When neutral Vac_Zr in MgCu2-type ZrV2 (24-atom cell, Zr-rich growth conditions) is calculated with PBE (remark: doubtful: it includes the strain energy of another functional's geometry), the formation enthalpy is 3.55 eV.
We ran PBE+D4 on neutral V_Hg in ordered Zn0.5Hg0.5S0.5Te0.5 (P3m1) (36-atom supercell, elemental reference states) (remark: doubtful: it includes the strain energy of another functional's geometry) and found that its formation enthalpy is 1.85 eV.
When neutral Sc_In in ScCu2InO4 (P-3m1) (referenced to the elemental phases, 32 atoms per supercell, biaxial ε_∥ = -1% in (0001)) is calculated with PBE, the formation enthalpy is -4.79 eV.
When a neutral Au vacancy in AuCu2Sn (Amm2) (32-atom cell, from the pure elements) is calculated with BLYP (remark: doubtful: it includes the strain energy of another functional's geometry), the formation enthalpy is -0.51 eV.
We ran LDA on a neutral N interstitial in Ni2Al5 (P63/mmc) (28-atom cell, Ni-rich) (remark: doubtful: it includes the strain energy of another functional's geometry) and found that its formation enthalpy is -1.01 eV.
When neutral V_Sc in half-Heusler ScNiSb (F-43m) (24-atom supercell, elemental reference states) is calculated with SevenNet-l3i5 (machine-learned potential), the formation enthalpy is 3.70 eV.
We ran PET-OMat-S (machine-learned potential) on a neutral Mg-on-Au antisite in MgAu2SiO4 (P-3m1) (32-atom cell, from the pure elements) and found that its formation enthalpy is -3.92 eV.
We ran PBE on neutral Sr_Ti in ordered Ba0.5Sr0.5TiO3 (Pm) (30-atom supercell, elemental reference states) (remark: doubtful: it includes the strain energy of another functional's geometry) and found that its formation enthalpy is 8.15 eV.